crystal; symmetry; functional; computed G0W0+SOC direct band gap [eV]; computed difference between the direct and fundamental band gaps (G0W0+SOC) [eV]
Mg2HgS3; #36; G₀W₀@r2SCAN (with r2SCAN's spin-orbit coupling added); 3.56; 0.00
Mg2GaSbN4; #31; G₀W₀@r2SCAN (with r2SCAN's spin-orbit coupling added); 3.01; 0.00
ordered Mg0.25Zn0.75Se; #215; G₀W₀@r2SCAN (with r2SCAN's spin-orbit coupling added); 2.94; 0.00
Ca2PF; Pmmn; G₀W₀@r2SCAN; 2.56; 0.00
Ga2Ge2O7; #15; G₀W₀@r2SCAN (with r2SCAN's spin-orbit coupling added); 5.73; 0.00
rock-salt BaO; -; G₀W₀@r2SCAN (with r2SCAN's spin-orbit coupling added); 3.81; 0.00
Ca5Al2As6; #55; G₀W₀@r2SCAN (with r2SCAN's spin-orbit coupling added); 1.21; 0.00
stronadelphite (Sr5(PO4)3F); -; G₀W₀@r2SCAN (with r2SCAN's spin-orbit coupling added); 8.56; 0.02